Ti2Te3 [P-31c], -1.6% uniaxial strain along [0001]
functional: PET-OMat-S (machine-learned potential)
strain energy per atom: 1.096 meV per atom
longitudinal stress in uniaxial tension (+) or compression (−): -0.865 GPa

NiAuIn2 [P2/m], +1.5% biaxial strain in the (100) plane, other dimensions held
functional: PET-OMat-S (machine-learned potential)
strain energy per atom: 4.960 meV per atom
average in-plane stress (σxx + σyy)/2 (tensile > 0): 2.502 GPa

CdGeI₆, 2D slab, biaxially strained in plane by +1.6%
functional: DFT-PBE
strain energy per atom: 1.232 meV per atom
avg. in-plane σ2D (tension > 0): 0.289 N/m

La₂Lu₂N₃F₃ [Pm, #6], -2% (001) biaxial strain
functional: MACE-MPA-0 (machine-learned potential)
strain energy per atom: 5.769 meV per atom
average in-plane stress (σxx + σyy)/2 (tensile > 0): -2.956 GPa